DFT results

We ran r²SCAN+U shifted to the HSE06 gap on monoclinic Li2MnNa2O4 [C2/m, No. 12] and found that its refractive index at 589 nm in a direction 22° from the a axis is 1.92, its b-axis refractive index at 589 nm is 2.09 and its refractive index n for 589 nm light polarised at 60° to the c axis is 2.11. We ran r²SCAN shifted to the HSE06 gap on Sr3CePu2N6 [C2/m] and found that its refractive index n for 589 nm light polarised at 33° to the c axis is 2.58, its refractive index at 589 nm in a direction 47° from the a axis is 3.45 and its b-axis refractive index at 589 nm is 3.77.